Calculations on the rock-salt lead sulphide(001) surface (9.0 Å thick film) with WC yield a specific surface energy of 0.35 J/m^2.
Calculations on the beta-tellurium(VI) oxide(11-20) surface (12.6 Å thick film) with PBE+D4 yield an electron affinity χ of 8.58 eV.
Calculations on the monoclinic Al2GaYN4(010) surface (C2/m) (4.6 Å thick film) with PET-OMat-S (machine-learned potential) yield a specific surface energy of 2.10 J/m^2.
Calculations on the monoclinic Al5Zn2(100) surface (C2/m) (9.4 Å thick film) with DFT (PBE) yield an avg. NN distance rNN of 2.735 Å, a distance between the top and bottom atomic planes of the slab of 8.566 Å and a minimum interatomic distance of 2.688 Å.
With HSE06+D3(BJ), we obtain for monoclinic Bi3SbS2Se4 (Cm) a calculated band gap Eg of 0.76 eV.
Calculations on an ultrathin sheet of Ge2SSe with HSE06 hybrid DFT yield an electron affinity χ of 3.07 eV.
With DFT (PBEsol), we obtain for KSbS2 (C2/c) a formation energy from the elements of -0.76 eV/atom.
Calculations on a P_{Si} center (site 3 of 3) in hexagonal GeSi3 (P-6m2) (with 1.85% phosphorus) with r2SCAN meta-GGA yield a lattice parameter along the a axis of 3.872 Å, a c-axis length of 12.73 Å, an average bond length at the dopant site (4 nearest neighbors) of 2.385 Å and a ΔV_atom/V_atom of -0.139 %.
Calculations on orthorhombic AlGa2NP2 (Imm2) with PET-OMat-S (machine-learned potential) (remark: without LO-TO splitting) yield a maximum zone-center phonon frequency (no LO-TO splitting) of 491 1/cm.
With DFT (PBE), we obtain for a thin film exposing the (0001) face of AlGaO3 (thickness of about 9 Å, with substitution of the outermost Ga by Bi) an avg. NN distance rNN of 1.915 Å, a z_max − z_min of the atomic positions of 8.694 Å and a nearest-neighbour separation between a substitutional atom and the host film of 2.084 Å.
Calculations on tetragonal AlCoRu (I4mm) with MACE-MPA-0 (machine-learned potential) yield a formation energy from the elements of -0.28 eV/atom.
Calculations on a Va_{W}^{0} center in a sheet of tungsten disulphide (WS2) (supercell of 36 atoms) with DFT (PBEsol) yield an IP of 5.62 eV.
Calculations on a Va_{O}^{0} center (6-fold site) in tetragonal SnHfSr2O6 (I4/m) (vs. pure elements, 30 atoms/cell) with DFT (PBEsol) yield a defect formation energy of 5.18 eV.
Calculations on K2PbP3 (R-3m) with WC (remark: doubtful) yield an electronic density of states near the Fermi level (within about 0.4 eV) of 0.331 states/eV per atom.
Calculations on monoclinic Zn5Mg3Cd2Te10 (Pm) with PBE+D3 yield a me* of 0.11 m0.
With MACE-MPA-0+D3(BJ) (machine-learned potential), we obtain for a Va_{N}^{0} center (next to 3 Ge) in tetragonal Ge5SiN8 (I-4) (vs. pure elements, 28 atoms/cell) a defect formation energy of 1.96 eV.